According to r²SCAN+rVV10, a free-standing (210) film of 8 cation layers cut from antipolar orthorhombic (Pbca) HfO2 (indexed on a 10.0 × 5.2 × 5.0 Å cell, with 6 H2O taken up on each face per 73 Å² cell) (remark: not checked against measurements) has an effective coordination number in cation layer 1 (counted from the surface, mean of both faces) of 6.8, an effective coordination number in cation layer 2 (counted from the surface, mean of both faces) of 6.8, an effective coordination number in cation layer 3 (counted from the surface, mean of both faces) of 6.9 and an effective coordination number in cation layer 4 (counted from the surface, mean of both faces) of 6.9.
According to r²SCAN+rVV10, an unsupported (001) thin film of β-phase (C2/m) Ga2O3 with a thickness of 6 cation layers (Miller-indexed on a 12.2 × 3.0 × 5.8 Å cell, 2×1 surface supercell, 2 × (O → NH) on each face per 37 Å² cell) (remark: not checked against measurements) has an effective coordination number in cation layer 1 (counted from the surface, mean of both faces) of 4.3.